{"compound": "TiAl", "space_group": "P4/nmm", "method": "r²SCAN+rVV10", "average volume per atom [Å^3/atom]": 16.2}
{"compound": "MnCd2Al", "space_group": "No. 225", "method": "DFT-PBEsol", "remark": "doubtful", "average volume per atom [Å^3/atom]": 17.3}